the Bethe-Salpeter equation for an X-ray absorption spectrum (on r2SCAN's bands) gives monoclinic ZnCu2SiTeS3 in Cm a σ_abs at the first S K-edge XAS peak (BSE) of 0.23 Mb. the Bethe-Salpeter equation for an X-ray absorption spectrum (on r2SCAN's bands) predicts that tetragonal GaLi2BS4 in I-4 has a σ_abs at the first S K-edge XAS peak (BSE) of 0.25 Mb. the Bethe-Salpeter equation for an X-ray absorption spectrum (on r2SCAN's bands) gives tetragonal AlCu2BS4 in I-4 a σ_abs at the first S K-edge XAS peak (BSE) of 0.22 Mb. the Bethe-Salpeter equation for an X-ray absorption spectrum (on r2SCAN's bands) gives hexagonal SrSHI in P6_3mc a σ_abs at the first S K-edge XAS peak (BSE) of 0.17 Mb.